crystal	space group	theory	result
Au2SnAs	R-3m	r²SCAN	Fermi-level DOS projected onto Au 5d orbitals (per eV per Au atom) 0.13; Fermi-level DOS projected onto Sn 5s orbitals (per eV per Sn atom) 0.071; Fermi-level DOS projected onto Sn 5p orbitals (per eV per Sn atom) 0.40; Fermi-level DOS projected onto As 4s orbitals (per eV per As atom) 0.015; Fermi-level DOS projected onto As 4p orbitals (per eV per As atom) 0.75
V6SnP	Pm-3	r²SCAN	Fermi-level DOS projected onto V 3d orbitals (per eV per V atom) 0.99; Fermi-level DOS projected onto Sn 5s orbitals (per eV per Sn atom) 0.009; Fermi-level DOS projected onto Sn 5p orbitals (per eV per Sn atom) 0.13; Fermi-level DOS projected onto P 3p orbitals (per eV per P atom) 0.056